Calculated properties

- initially bare Ru(0001), then modified (added Cl: 1.3 per nm²), recoil ejection of RuCl from the surface, kick along the outward normal to the group fragment of 1 Ru and 1 Cl as a whole with ligands that it shared with its neighbours, which has 9 Ru-Ru and 2 Cl-Ru bonds to the surface and whose Ru lies 1.95 Å below the highest atom, 0.76 nm² cell at 0 K: RPBE on r²SCAN geometries (remark: the same calculation in r2SCAN missed its lab check on differences between elements' cohesive energies) frozen-atom removal energy (to take neutral fragment of 1 Ru and 1 Cl far away with every atom frozen) 7.56 eV
- initially bare amorphous HfO2, then with 15.1 HF per nm² added, recoil ejection of HfF3 from the surface, kick along the outward normal to the group HfF3 as a whole, which has 3 Hf-F bonds to the surface and whose Hf lies 1.54 Å below the highest atom, 1.19 nm² cell at 0 K: PBEsol on r²SCAN geometries (remark: not checked against measurements; a learned potential made the glass) unrelaxed removal energy of neutral HfF3 (all atoms fixed) 10.49 eV
- copper (110) (clean starting surface, added nitrogen coverage 8.4 nm⁻²), recoil ejection of N from the surface, kick along the outward normal to the N atom, which has 4 N-Cu bonds to the surface and is outermost, 0.72 nm² cell at 0 K: PBEsol on r²SCAN geometries (remark: the same calculation in r2SCAN missed its lab check on differences between elements' cohesive energies) energy to remove a neutral N atom to infinity without relaxation 6.25 eV
- aluminum (111) (clean starting surface, added fluorine coverage 10.9 nm⁻²), recoil ejection of F from the surface, kick along the outward normal to the F atom, which has 1 F-Al bond to the surface and is outermost, 0.83 nm² cell at 0 K: RPBE on r²SCAN geometries (remark: the same calculation in r2SCAN missed its lab check on differences between elements' cohesive energies) energy to remove a neutral F atom to infinity without relaxation 6.73 eV
- fluorinated anatase TiO2(101), with 5.2 terminal F and 5.2 bridging F per nm², recoil ejection of TiF from the surface, kick along the outward normal to the group TiF as a whole with ligands that it shared with its neighbours, which has 5 Ti-O and 1 F-Ti bonds to the surface and whose Ti lies 2.80 Å below the highest atom, 1.16 nm² cell at 0 K: r²SCAN+rVV10 on r²SCAN geometries (remark: not checked against measurements) unrelaxed removal energy of neutral TiF (all atoms fixed) 18.81 eV
- low-cristobalite SiO2(101) carrying 4.9 Si-H per square nanometre, recoil ejection of Si from the surface, kick along the outward normal to the Si atom, which has 4 Si-O bonds to the surface and lies 2.36 Å below the highest atom, 1.63 nm² cell at 0 K: DFT (r2SCAN) (remark: not checked against measurements) energy to remove a neutral Si atom to infinity without relaxation 21.51 eV
- initially bare monoclinic ZrO2(-111), then modified (O replaced by 2 Br: 6.8 per nm²), recoil ejection of ZrBr3 from the surface, kick along the outward normal to the group ZrBr3 as a whole, which has 3 Zr-Br bonds to the surface and whose Zr lies 2.12 Å below the highest atom, 1.33 nm² cell at 0 K: DFT (r2SCAN) (remark: not checked against measurements) unrelaxed removal energy of neutral ZrBr3 (all atoms fixed) 4.45 eV
- monolayer of MoS2, then modified (added O: 8.6 per nm²), recoil ejection of SO from the surface, kick along the outward normal to the group SO as a whole, which has 2 S-O bonds to the surface and whose S lies 3.25 Å below the highest atom, 1.40 nm² cell at 0 K: HSE06 on r²SCAN geometries (remark: not checked against measurements) unrelaxed removal energy of neutral SO (all atoms fixed) 5.03 eV